Ca<sub>3</sub>PIBr<sub>2</sub> in P4/mmm, #123
functional: DFT (LDA)
CBM effective mass: 0.35 m₀

KCsSbH in P3m1, #156
functional: BEEF-vdW
CBM effective mass: 0.25 m₀

K2SrI4 in C2/m
functional: MS1
remark: doubtful
CBM effective mass: 0.41 m₀

Sn<sub>2</sub>Hf<sub>3</sub>S<sub>5</sub>Se<sub>5</sub> in P3m1, #156
functional: r2SCAN+rVV10
CBM effective mass: 0.44 m₀